Relaxed structures from a DFT study of SiH2CH3 adsorbed on Si-terminated NbSi2(10-12) precovered with 7.8 CH3 per nm²

They can include metastable forms and reference structures, such as a clean host or a free molecule. Learned potentials proposed many of the starting structures, and made any amorphous part.

A slab (C13H41Nb27Si61), relaxed in rev-vdW-DF2 with the first 45 atoms held:
142
Lattice="14.3393 0 0 -4.658 10.7008 0 0 0 25" pbc="T T F"
Si 10.837 1.617 6
Si 6.56 2.243 6.037
Si -0.275 5.184 6
Si 9.787 5.81 6.037
Si 2.952 8.751 6
Si -1.325 9.377 6.037
Si 13.782 0.504 6.487
Si 2.67 4.071 6.487
Si 5.897 7.638 6.487
Nb 8.364 0.541 6.881
Si 4.105 1.081 6.863
Nb 11.592 4.108 6.881
Si 7.332 4.648 6.863
Nb 0.479 7.674 6.881
Si 10.559 8.215 6.863
Nb 0.284 2.986 7.313
Nb 3.511 6.553 7.313
Nb 6.738 10.12 7.313
Nb 1.702 0.082 7.744
Nb 4.929 3.648 7.744
Nb 8.156 7.215 7.744
Si 9.119 3.031 7.763
Si -1.993 6.598 7.763
Si 1.234 10.165 7.763
Si 12.238 1.901 8.138
Si 1.126 5.468 8.138
Si 4.353 9.035 8.138
Si 6.803 2.023 8.588
Si 2.526 2.649 8.626
Si 10.03 5.59 8.588
Si 5.753 6.216 8.626
Si -1.082 9.157 8.588
Si 8.981 9.783 8.626
Si 9.748 0.911 9.076
Si -1.364 4.478 9.076
Si 1.863 8.045 9.076
Nb 4.331 0.947 9.47
Si 0.071 1.487 9.451
Nb 7.558 4.514 9.47
Si 3.298 5.054 9.451
Nb 10.785 8.081 9.47
Si 6.525 8.621 9.451
Nb 10.589 3.393 9.901
Nb -0.523 6.96 9.901
Nb 2.704 10.526 9.901
Si 5.104 3.457 10.322
Nb 0.898 4.068 10.306
Si 8.327 7.005 10.321
Nb 4.112 7.613 10.303
Si -2.808 10.566 10.333
Nb 12.015 0.49 10.371
Si 8.216 2.298 10.696
Si 11.453 5.876 10.687
Si 0.333 9.416 10.68
Si 6.026 6.023 11.111
Si 1.733 6.647 11.145
Si 4.946 10.19 11.137
Si 2.678 2.42 11.236
Si 12.822 3.047 11.25
Si 9.157 9.568 11.385
Si 5.766 1.314 11.683
Si 8.918 4.892 11.733
Si -2.202 8.499 11.834
Nb 0.305 1.383 11.989
Nb 6.723 8.507 11.958
Si 10.378 1.829 12.19
Nb 3.546 4.963 12.186
Si -0.701 5.521 12.171
Si 2.53 9.006 12.182
Nb 3.393 0.227 12.367
Nb 9.808 7.282 12.417
Nb 6.547 3.81 12.456
Nb 7.993 0.812 12.772
Nb 11.17 4.448 12.755
Nb 0.131 8.031 12.811
Si 1.108 4.039 12.904
Si 4.333 7.436 12.9
Si 12.143 0.16 13.129
Si 4.251 2.623 13.076
Si 7.482 6.35 13.275
Si -3.63 9.944 13.305
Si 8.887 3.157 13.599
Si -2.206 6.726 13.658
Si 4.973 9.627 13.707
Si 1.03 10.297 13.721
Si 1.881 6.345 13.752
H 3.717 4.688 14.018
Si 5.337 5.364 14.091
H 11.734 2.76 14.236
Si -0.113 2.512 14.309
H 6.064 3.689 14.274
H 3.08 0.788 14.535
H -1.745 4.393 14.469
C 3.54 1.818 14.649
H 9.549 7.174 14.647
H 7.778 1.054 14.82
C 12.545 3.318 14.752
H 2.7 2.453 14.949
C 8.549 6.687 14.858
C 6.726 0.667 15.005
H -0.17 8.133 14.965
C 12.216 0.228 15.07
C 0.457 9.041 15.167
C -3.676 9.67 15.203
H 6.184 1.573 15.303
H 8.001 7.437 15.449
H 7.493 9.888 15.419
H 13.139 0.651 15.478
H 11.36 0.778 15.485
H 4.253 1.734 15.48
C 9.239 3.32 15.496
H 8.791 5.82 15.484
H -2.756 9.156 15.51
C -2.038 6.617 15.59
H 9.806 9.086 15.561
C 4.878 9.325 15.617
C 1.989 6.065 15.656
H -3.698 10.647 15.702
H 9.673 2.371 15.85
H 12.303 3.305 15.825
H 9.932 4.124 15.785
H -1.201 5.942 15.827
H 1.291 8.706 15.795
H 3.898 8.877 15.846
H -0.21 9.689 15.76
H 6.878 0.021 15.879
H 2.422 5.085 15.897
H 8.282 3.479 16.018
C 5.31 5.54 15.982
H 11.384 6.192 16.028
H 5.662 8.633 15.958
C 0.567 2.444 16.114
H 0.983 6.127 16.099
H 2.608 6.841 16.133
H -1.84 7.572 16.093
H 4.967 10.262 16.188
H 1.464 1.844 16.3
H 6.349 5.517 16.345
H 4.845 6.476 16.313
H 0.773 3.477 16.441
H 4.767 4.698 16.44
H -0.235 2.059 16.764

A slab (C13H41Nb27Si61), relaxed in rev-vdW-DF2 with the first 45 atoms held:
142
Lattice="14.3393 0 0 -4.658 10.7008 0 0 0 25" pbc="T T F"
Si 10.837 1.617 6
Si 6.56 2.243 6.037
Si -0.275 5.184 6
Si 9.787 5.81 6.037
Si 2.952 8.751 6
Si -1.325 9.377 6.037
Si 13.782 0.504 6.487
Si 2.67 4.071 6.487
Si 5.897 7.638 6.487
Nb 8.364 0.541 6.881
Si 4.105 1.081 6.863
Nb 11.592 4.108 6.881
Si 7.332 4.648 6.863
Nb 0.479 7.674 6.881
Si 10.559 8.215 6.863
Nb 0.284 2.986 7.313
Nb 3.511 6.553 7.313
Nb 6.738 10.12 7.313
Nb 1.702 0.082 7.744
Nb 4.929 3.648 7.744
Nb 8.156 7.215 7.744
Si 9.119 3.031 7.763
Si -1.993 6.598 7.763
Si 1.234 10.165 7.763
Si 12.238 1.901 8.138
Si 1.126 5.468 8.138
Si 4.353 9.035 8.138
Si 6.803 2.023 8.588
Si 2.526 2.649 8.626
Si 10.03 5.59 8.588
Si 5.753 6.216 8.626
Si -1.082 9.157 8.588
Si 8.981 9.783 8.626
Si 9.748 0.911 9.076
Si -1.364 4.478 9.076
Si 1.863 8.045 9.076
Nb 4.331 0.947 9.47
Si 0.071 1.487 9.451
Nb 7.558 4.514 9.47
Si 3.298 5.054 9.451
Nb 10.785 8.081 9.47
Si 6.525 8.621 9.451
Nb 10.589 3.393 9.901
Nb -0.523 6.96 9.901
Nb 2.704 10.526 9.901
Nb 12.016 0.484 10.273
Si 5.075 3.458 10.324
Nb 0.885 4.063 10.274
Si 8.31 6.991 10.32
Si -2.78 10.555 10.322
Nb 4.132 7.641 10.426
Si 8.227 2.295 10.687
Si 11.44 5.861 10.693
Si 0.336 9.416 10.717
Si 6.019 6.005 11.146
Si 4.968 10.207 11.15
Si 2.71 2.423 11.215
Si 12.804 3.038 11.244
Si 1.723 6.679 11.224
Si 9.194 9.562 11.226
Si 5.737 1.324 11.688
Si 8.882 4.909 11.815
Si -2.145 8.461 11.837
Nb 0.281 1.353 11.962
Nb 6.795 8.554 11.986
Nb 3.459 4.927 12.083
Si -0.736 5.48 12.144
Si 2.51 8.988 12.113
Si 10.388 1.911 12.161
Nb 3.365 0.226 12.398
Nb 6.513 3.765 12.445
Nb 9.818 7.339 12.369
Nb 8.015 0.815 12.768
Si 1.026 3.741 12.801
Nb 11.156 4.444 12.783
Si 12.208 0.439 12.855
Nb 0.136 7.986 12.941
Si 4.192 2.683 13.177
Si 4.693 7.594 13.234
Si -3.648 9.894 13.155
Si 7.392 6.354 13.441
Si 1.061 10.343 13.501
Si 8.836 3.122 13.633
Si -2.242 6.703 13.692
H 3.056 5.592 13.819
Si 5.506 10.262 13.808
Si 1.368 5.79 13.875
H 5.812 3.063 14.044
Si 5.168 5.277 14.02
Si -0.542 1.94 14.281
H -1.573 4.232 14.392
H 3.11 0.698 14.547
H 11.515 2.876 14.503
H 9.587 7.924 14.49
C 9.913 8.989 14.647
C 3.419 1.786 14.685
C 12.512 3.237 14.831
H 7.679 0.845 14.862
C 3.873 7.976 14.949
H 8.988 9.51 14.936
C 6.613 0.449 14.994
H 2.483 2.292 14.959
H 3.416 8.97 15.005
H 3.097 7.239 15.194
C 0.241 8.253 15.277
H 6.064 1.32 15.373
C 7.759 6.465 15.354
H 4.097 1.756 15.55
C 9.218 3.478 15.488
H 8.833 6.346 15.549
H -3.742 8.936 15.505
C -2.403 6.671 15.62
H -0.449 9.059 15.586
H 9.848 4.357 15.693
C 1.309 5.258 15.727
H 7.467 7.473 15.69
H 4.662 7.909 15.713
H 1.239 8.514 15.658
C 5.906 10.274 15.699
H -0.057 7.353 15.821
H 2.069 10.41 15.8
H 11.027 0.547 15.933
H 0.92 0.624 15.917
H 9.713 2.593 15.918
H 12.453 3.398 15.918
H 1.848 4.309 15.858
C 4.871 4.944 15.879
H 10.921 6.358 15.905
C 0.081 1.328 15.97
H 8.259 3.625 16.008
H 3.936 4.386 16.018
H 0.262 5.095 16.024
H 7.234 5.729 15.972
H -1.697 5.938 16.035
H 6.619 9.486 15.988
H -2.183 7.636 16.095
H 5.693 4.325 16.267
H 5.002 10.172 16.317
H 1.738 6.008 16.407
H 13.595 0.854 16.528
H 4.811 5.861 16.481
H 0.4 2.209 16.552

A slab (C13H41Nb27Si61), relaxed in rev-vdW-DF2 with the first 45 atoms held:
142
Lattice="14.3393 0 0 -4.658 10.7008 0 0 0 25" pbc="T T F"
Si 10.837 1.617 6
Si 6.56 2.243 6.037
Si -0.275 5.184 6
Si 9.787 5.81 6.037
Si 2.952 8.751 6
Si -1.325 9.377 6.037
Si 13.782 0.504 6.487
Si 2.67 4.071 6.487
Si 5.897 7.638 6.487
Nb 8.364 0.541 6.881
Si 4.105 1.081 6.863
Nb 11.592 4.108 6.881
Si 7.332 4.648 6.863
Nb 0.479 7.674 6.881
Si 10.559 8.215 6.863
Nb 0.284 2.986 7.313
Nb 3.511 6.553 7.313
Nb 6.738 10.12 7.313
Nb 1.702 0.082 7.744
Nb 4.929 3.648 7.744
Nb 8.156 7.215 7.744
Si 9.119 3.031 7.763
Si -1.993 6.598 7.763
Si 1.234 10.165 7.763
Si 12.238 1.901 8.138
Si 1.126 5.468 8.138
Si 4.353 9.035 8.138
Si 6.803 2.023 8.588
Si 2.526 2.649 8.626
Si 10.03 5.59 8.588
Si 5.753 6.216 8.626
Si -1.082 9.157 8.588
Si 8.981 9.783 8.626
Si 9.748 0.911 9.076
Si -1.364 4.478 9.076
Si 1.863 8.045 9.076
Nb 4.331 0.947 9.47
Si 0.071 1.487 9.451
Nb 7.558 4.514 9.47
Si 3.298 5.054 9.451
Nb 10.785 8.081 9.47
Si 6.525 8.621 9.451
Nb 10.589 3.393 9.901
Nb -0.523 6.96 9.901
Nb 2.704 10.526 9.901
Si 5.1 3.464 10.318
Nb 0.898 4.069 10.304
Si 8.329 7 10.319
Nb 4.11 7.615 10.304
Si -2.811 10.56 10.326
Nb 12.014 0.492 10.367
Si 8.23 2.304 10.687
Si 11.459 5.872 10.694
Si 0.337 9.412 10.688
Si 6.023 6.022 11.109
Si 4.951 10.188 11.126
Si 2.681 2.427 11.228
Si 1.73 6.662 11.168
Si 12.823 3.051 11.251
Si 9.158 9.563 11.372
Si 5.761 1.323 11.676
Si 8.923 4.878 11.741
Si -2.196 8.49 11.847
Nb 0.312 1.379 11.985
Nb 6.727 8.509 11.958
Si 10.389 1.839 12.176
Nb 3.548 4.963 12.172
Si -0.704 5.537 12.196
Si 2.571 8.973 12.244
Nb 3.372 0.233 12.353
Nb 9.812 7.276 12.404
Nb 6.554 3.801 12.451
Nb 7.995 0.812 12.748
Nb 11.174 4.453 12.768
Si 1.11 4.033 12.895
Si 4.382 7.421 12.9
Nb 0.123 8.059 12.909
Si 12.185 0.165 13.115
Si 4.24 2.631 13.075
Si 7.484 6.339 13.259
Si -3.642 9.928 13.298
Si 1.059 10.378 13.508
Si 8.897 3.12 13.623
Si -2.203 6.742 13.705
Si 4.965 9.646 13.697
Si 1.872 6.323 13.784
H 3.728 4.675 14.001
Si 5.337 5.348 14.089
H 11.753 2.758 14.213
Si -0.099 2.493 14.308
H 6.06 3.672 14.267
H -1.707 4.38 14.463
H 3.127 0.805 14.576
H 9.528 7.172 14.638
C 3.546 1.85 14.666
C 12.563 3.307 14.742
H 7.702 0.852 14.839
C 8.534 6.678 14.847
C 6.63 0.489 14.989
H 2.694 2.471 14.96
C 12.211 0.221 15.055
C -3.658 9.662 15.194
C 0.167 8.355 15.263
H 6.121 1.375 15.385
H 7.981 7.425 15.439
H 7.519 9.877 15.395
H 11.325 0.736 15.453
H 13.107 0.674 15.49
H 4.269 1.802 15.49
C 9.232 3.284 15.52
H 8.776 5.809 15.47
H -2.689 9.236 15.487
C -2.32 6.48 15.622
H 9.883 9.008 15.567
H -0.557 9.133 15.564
C 4.87 9.302 15.6
C 2.012 5.905 15.657
H 1.141 8.643 15.684
H -3.757 10.636 15.689
H 12.308 3.289 15.812
H 9.916 4.089 15.826
H 2.61 5.002 15.827
H -0.118 7.437 15.782
H 3.903 8.823 15.819
H 2.09 10.441 15.785
H 9.665 2.334 15.87
H 11.106 5.922 15.879
H 5.673 8.624 15.926
H 8.268 3.432 16.031
C 5.318 5.541 15.977
H -1.456 5.892 15.968
C 0.577 2.407 16.111
H 1.002 5.74 16.062
H 2.452 6.741 16.222
H -2.327 7.42 16.186
H 4.936 10.229 16.189
H 1.457 1.783 16.295
H 6.359 5.593 16.329
H 4.79 6.446 16.302
H 0.812 3.433 16.438
H 4.841 4.668 16.449
H -0.235 2.043 16.761

A slab (C13H41Nb27Si61), relaxed in rev-vdW-DF2 with the first 45 atoms held:
142
Lattice="14.3393 0 0 -4.658 10.7008 0 0 0 25" pbc="T T F"
Si 10.837 1.617 6
Si 6.56 2.243 6.037
Si -0.275 5.184 6
Si 9.787 5.81 6.037
Si 2.952 8.751 6
Si -1.325 9.377 6.037
Si 13.782 0.504 6.487
Si 2.67 4.071 6.487
Si 5.897 7.638 6.487
Nb 8.364 0.541 6.881
Si 4.105 1.081 6.863
Nb 11.592 4.108 6.881
Si 7.332 4.648 6.863
Nb 0.479 7.674 6.881
Si 10.559 8.215 6.863
Nb 0.284 2.986 7.313
Nb 3.511 6.553 7.313
Nb 6.738 10.12 7.313
Nb 1.702 0.082 7.744
Nb 4.929 3.648 7.744
Nb 8.156 7.215 7.744
Si 9.119 3.031 7.763
Si -1.993 6.598 7.763
Si 1.234 10.165 7.763
Si 12.238 1.901 8.138
Si 1.126 5.468 8.138
Si 4.353 9.035 8.138
Si 6.803 2.023 8.588
Si 2.526 2.649 8.626
Si 10.03 5.59 8.588
Si 5.753 6.216 8.626
Si -1.082 9.157 8.588
Si 8.981 9.783 8.626
Si 9.748 0.911 9.076
Si -1.364 4.478 9.076
Si 1.863 8.045 9.076
Nb 4.331 0.947 9.47
Si 0.071 1.487 9.451
Nb 7.558 4.514 9.47
Si 3.298 5.054 9.451
Nb 10.785 8.081 9.47
Si 6.525 8.621 9.451
Nb 10.589 3.393 9.901
Nb -0.523 6.96 9.901
Nb 2.704 10.526 9.901
Nb 11.999 0.48 10.324
Si 5.082 3.452 10.327
Nb 0.886 4.04 10.312
Si 8.336 6.988 10.324
Nb 4.113 7.624 10.326
Si -2.808 10.545 10.319
Si 8.162 2.304 10.695
Si 11.441 5.854 10.697
Si 0.339 9.41 10.683
Si 6.033 6.045 11.109
Si 1.736 6.647 11.146
Si 12.858 3.07 11.203
Si 9.181 9.54 11.16
Si 4.985 10.212 11.18
Si 2.689 2.4 11.275
Si 5.748 1.321 11.689
Si 8.907 4.898 11.771
Si -2.191 8.445 11.789
Nb 0.277 1.309 12.046
Nb 6.775 8.529 11.988
Si 10.238 1.891 12.084
Nb 3.574 4.971 12.166
Si -0.723 5.494 12.212
Si 2.503 9.026 12.17
Nb 3.384 0.176 12.349
Nb 6.516 3.816 12.441
Nb 9.793 7.324 12.45
Nb 7.97 0.804 12.778
Nb 11.166 4.37 12.762
Nb 0.124 8.007 12.82
Si 1.215 4.11 12.857
Si 4.332 7.462 12.935
Si 12.271 1.864 13.225
Si 4.22 2.6 13.226
Si 7.489 6.341 13.269
Si -3.638 9.785 13.326
Si 8.085 10.19 13.585
Si 8.797 3.184 13.657
Si 1.935 6.368 13.743
Si -2.243 6.667 13.694
Si 5.002 9.659 13.749
Si 0.95 10.311 13.753
H 3.739 4.737 13.998
H 0.644 1.793 14.122
Si 5.342 5.416 14.082
C 0.769 2.91 14.263
H 6.062 3.749 14.259
H 9.503 7.308 14.649
H -0.136 3.29 14.739
H 7.842 0.634 14.836
C 8.583 6.67 14.836
C 11.918 2.756 14.906
H 11.676 3.859 14.888
C 6.707 0.673 14.969
H 1.581 2.964 14.994
H -0.03 8.016 15.032
H 6.439 1.729 15.051
C 3.806 2.251 15.087
H 3.061 1.449 15.203
C 0.569 8.949 15.18
H -1.987 9.582 15.237
C -3.059 9.809 15.178
H 11.044 2.249 15.332
H 8.94 5.788 15.378
H 7.973 7.305 15.497
C 8.19 10.329 15.517
H 1.438 0.102 15.623
H 4.701 1.937 15.633
H 12.739 2.68 15.632
H 3.418 3.154 15.582
C 8.824 3.341 15.598
C 1.967 6.008 15.644
C -2.053 6.558 15.616
H 1.487 8.654 15.702
C 4.992 9.399 15.668
H 13.613 0.353 15.828
H -1.288 5.795 15.836
H -3.597 9.073 15.792
H 7.848 3.734 15.919
H 2.386 5.018 15.871
H -0.051 9.557 15.861
H 7.226 10.66 15.924
H 6.633 0.2 15.959
H 8.938 2.337 16.037
H 9.616 3.979 16.013
C 5.314 5.616 15.973
H 0.944 6.054 16.047
H 5.762 8.685 15.992
H 4.005 9.004 15.958
H 8.433 9.359 15.975
H 11.335 6.223 16.06
H -1.761 7.491 16.116
H 2.568 6.755 16.184
H 5.142 10.349 16.205
H 6.354 5.655 16.332
H 4.81 6.541 16.277
H 4.817 4.766 16.462

A slab (C13H41Nb27Si61), relaxed in rev-vdW-DF2 with the first 45 atoms held:
142
Lattice="14.3393 0 0 -4.658 10.7008 0 0 0 25" pbc="T T F"
Si 10.837 1.617 6
Si 6.56 2.243 6.037
Si -0.275 5.184 6
Si 9.787 5.81 6.037
Si 2.952 8.751 6
Si -1.325 9.377 6.037
Si 13.782 0.504 6.487
Si 2.67 4.071 6.487
Si 5.897 7.638 6.487
Nb 8.364 0.541 6.881
Si 4.105 1.081 6.863
Nb 11.592 4.108 6.881
Si 7.332 4.648 6.863
Nb 0.479 7.674 6.881
Si 10.559 8.215 6.863
Nb 0.284 2.986 7.313
Nb 3.511 6.553 7.313
Nb 6.738 10.12 7.313
Nb 1.702 0.082 7.744
Nb 4.929 3.648 7.744
Nb 8.156 7.215 7.744
Si 9.119 3.031 7.763
Si -1.993 6.598 7.763
Si 1.234 10.165 7.763
Si 12.238 1.901 8.138
Si 1.126 5.468 8.138
Si 4.353 9.035 8.138
Si 6.803 2.023 8.588
Si 2.526 2.649 8.626
Si 10.03 5.59 8.588
Si 5.753 6.216 8.626
Si -1.082 9.157 8.588
Si 8.981 9.783 8.626
Si 9.748 0.911 9.076
Si -1.364 4.478 9.076
Si 1.863 8.045 9.076
Nb 4.331 0.947 9.47
Si 0.071 1.487 9.451
Nb 7.558 4.514 9.47
Si 3.298 5.054 9.451
Nb 10.785 8.081 9.47
Si 6.525 8.621 9.451
Nb 10.589 3.393 9.901
Nb -0.523 6.96 9.901
Nb 2.704 10.526 9.901
Nb 12.014 0.49 10.271
Si 5.065 3.452 10.326
Nb 0.892 4.059 10.279
Si 8.282 6.999 10.332
Si -2.776 10.557 10.328
Nb 4.135 7.649 10.407
Si 8.226 2.277 10.699
Si 11.445 5.858 10.687
Si 0.299 9.419 10.685
Si 4.968 10.243 11.107
Si 2.705 2.398 11.21
Si 12.822 3.061 11.242
Si 1.768 6.653 11.229
Si 9.186 9.546 11.201
Si 5.924 6.041 11.368
Si 5.78 1.289 11.683
Si 8.895 4.909 11.797
Si -2.159 8.448 11.842
Nb 0.261 1.343 11.973
Nb 6.776 8.595 11.957
Si 10.406 1.922 12.132
Nb 3.476 4.86 12.086
Si 2.446 9.018 12.063
Si -0.71 5.483 12.172
Nb 6.557 3.741 12.417
Nb 9.828 7.326 12.365
Nb 3.359 0.168 12.483
Si 12.232 0.461 12.832
Nb 8.053 0.759 12.822
Si 1.038 3.703 12.815
Nb 11.165 4.443 12.786
Nb 0.126 7.991 12.899
Si 4.212 2.501 13.115
Si -3.705 9.872 13.14
Si 4.481 8.553 13.235
Si 7.491 6.465 13.301
Si 1.024 10.329 13.527
Si 8.836 3.117 13.614
Si -2.238 6.71 13.689
H 3.949 5.564 13.849
Si 1.376 5.762 13.786
Si 5.638 10.549 13.993
H 6.404 4.372 14.202
Si -0.52 1.963 14.301
H -1.575 4.249 14.329
Si 4.789 4.231 14.37
H 11.531 2.876 14.511
H 9.566 7.862 14.474
C 9.864 8.946 14.621
C 3.05 0.451 14.848
C 12.525 3.268 14.809
H 7.65 0.822 14.908
H 3.103 7.255 14.95
H 8.921 9.441 14.898
C 6.59 0.411 15.016
H 2.349 1.28 15.018
C 3.959 7.935 14.978
C 7.363 6.514 15.221
C 0.326 8.167 15.238
H -2.036 10.247 15.313
H 3.958 0.685 15.423
H 6.011 1.273 15.381
C 9.251 3.576 15.441
H 4.807 7.437 15.468
H 7.501 7.56 15.533
H -3.799 8.916 15.486
H 9.851 4.49 15.581
H 6.396 6.177 15.614
C -2.404 6.716 15.617
H 1.345 8.367 15.599
H 3.675 8.801 15.593
H -0.317 8.993 15.582
H 1.956 4.312 15.746
C 1.436 5.275 15.652
H 8.146 5.909 15.698
H -0.011 7.271 15.766
H 2.032 10.365 15.818
H 9.793 2.74 15.909
H 12.483 3.476 15.889
H 10.905 6.454 15.902
C 6.003 10.482 15.873
C -0.051 1.337 16.032
H 8.301 3.71 15.982
H 0.403 5.139 16.009
H -1.732 5.954 16.038
H 0.623 0.477 16.063
H -2.137 7.675 16.078
H 6.722 9.687 16.125
H 11.091 0.742 16.196
C 4.694 4.347 16.255
H 1.918 6.018 16.303
H 5.084 10.312 16.454
H 13.365 1.099 16.585
H 0.438 2.171 16.565
H 3.919 3.667 16.633
H 4.469 5.363 16.609
H 5.662 4.032 16.673

A slab (C13H41Nb27Si61), relaxed in rev-vdW-DF2 with the first 45 atoms held:
142
Lattice="14.3393 0 0 -4.658 10.7008 0 0 0 25" pbc="T T F"
Si 10.837 1.617 6
Si 6.56 2.243 6.037
Si -0.275 5.184 6
Si 9.787 5.81 6.037
Si 2.952 8.751 6
Si -1.325 9.377 6.037
Si 13.782 0.504 6.487
Si 2.67 4.071 6.487
Si 5.897 7.638 6.487
Nb 8.364 0.541 6.881
Si 4.105 1.081 6.863
Nb 11.592 4.108 6.881
Si 7.332 4.648 6.863
Nb 0.479 7.674 6.881
Si 10.559 8.215 6.863
Nb 0.284 2.986 7.313
Nb 3.511 6.553 7.313
Nb 6.738 10.12 7.313
Nb 1.702 0.082 7.744
Nb 4.929 3.648 7.744
Nb 8.156 7.215 7.744
Si 9.119 3.031 7.763
Si -1.993 6.598 7.763
Si 1.234 10.165 7.763
Si 12.238 1.901 8.138
Si 1.126 5.468 8.138
Si 4.353 9.035 8.138
Si 6.803 2.023 8.588
Si 2.526 2.649 8.626
Si 10.03 5.59 8.588
Si 5.753 6.216 8.626
Si -1.082 9.157 8.588
Si 8.981 9.783 8.626
Si 9.748 0.911 9.076
Si -1.364 4.478 9.076
Si 1.863 8.045 9.076
Nb 4.331 0.947 9.47
Si 0.071 1.487 9.451
Nb 7.558 4.514 9.47
Si 3.298 5.054 9.451
Nb 10.785 8.081 9.47
Si 6.525 8.621 9.451
Nb 10.589 3.393 9.901
Nb -0.523 6.96 9.901
Nb 2.704 10.526 9.901
Nb 12.007 0.489 10.302
Si 5.068 3.436 10.336
Si 8.307 6.969 10.325
Nb 4.117 7.638 10.338
Si -2.78 10.601 10.335
Nb 0.896 4.058 10.369
Si 8.213 2.294 10.69
Si 11.415 5.861 10.67
Si 0.314 9.417 10.698
Si 6.02 6.011 11.107
Si 1.743 6.651 11.109
Si 4.979 10.186 11.13
Si 9.143 9.553 11.24
Si 12.838 3.068 11.292
Si 2.692 2.45 11.366
Si 5.68 1.333 11.735
Si 8.887 4.893 11.787
Si -2.183 8.491 11.755
Nb 0.24 1.32 11.983
Nb 3.634 4.995 12.036
Si -0.759 5.445 12.039
Nb 6.727 8.467 12.031
Si 2.464 9.043 12.029
Si 10.361 1.904 12.156
Nb 9.811 7.335 12.371
Nb 3.315 0.171 12.527
Nb 6.534 3.771 12.473
Nb 7.965 0.779 12.743
Nb 11.144 4.446 12.792
Nb 0.133 7.922 12.832
Si 12.064 0.355 12.929
Si 4.338 7.613 12.951
Si -3.713 9.874 13.161
Si 1.333 5.37 13.311
Si 4.268 2.762 13.449
H 3.04 4.142 13.529
Si -2.211 6.707 13.487
Si 1.02 10.31 13.547
Si 7.714 6.269 13.571
Si 8.838 3.059 13.672
Si 5.275 10.004 13.767
Si 5.441 5.669 13.905
H 6.062 3.214 14.16
H -1.497 4.106 14.246
Si 2.287 7.532 14.187
Si 13.565 1.704 14.339
H 11.411 2.952 14.51
H 9.691 7.792 14.463
C 9.865 8.896 14.613
H 7.701 0.807 14.818
C 12.453 3.215 14.787
H 0.957 3.431 14.803
H -0.403 8.047 14.93
H 8.876 9.303 14.863
C -1.691 10.666 14.866
C 6.666 0.352 15.011
C 1.042 4.514 14.999
C -1.272 7.321 15.04
H 2.191 0.678 15.179
H -2.009 9.68 15.21
C 3.876 2.761 15.327
H 3.869 0.191 15.449
C 8.226 6.165 15.446
H 6.117 1.177 15.482
H 2.826 2.519 15.52
H 0.142 4.848 15.527
H -3.831 8.912 15.505
C 9.178 3.082 15.572
H 9.314 6.06 15.559
H -0.877 6.463 15.598
C 5.609 9.762 15.646
H 4.08 3.76 15.721
H 1.911 4.668 15.653
H -1.959 7.875 15.694
H 9.747 2.173 15.823
C 5.152 5.859 15.787
H 6.364 8.983 15.829
H 2.23 10.285 15.764
H 4.49 2.049 15.889
H 12.44 3.487 15.855
H 7.924 7.104 15.937
H 9.726 3.95 15.959
H 7.746 5.333 15.973
H 4.084 5.775 16.022
H 10.65 0.01 16.056
C 13.831 1.018 16.108
H 8.204 3.031 16.085
H 5.498 6.843 16.134
C 2.309 7.656 16.098
H 0.228 0.213 16.195
H 4.691 9.508 16.197
H 5.692 5.085 16.347
H 1.475 8.297 16.423
H 2.143 6.662 16.541
H 3.248 8.053 16.504
H 12.884 0.686 16.562
H -0.14 1.868 16.709
